B-doped Ir Σ5 (310)[001] symmetric tilt grain boundary (fcc), one impurity atom per 0.94 nm² | RPBE (remark: the same calculation in r2SCAN missed its lab check) | solute trapping energy at the most stable trap site relative to an interstitial site in bulk Ir, negative if trapped: -1.60 eV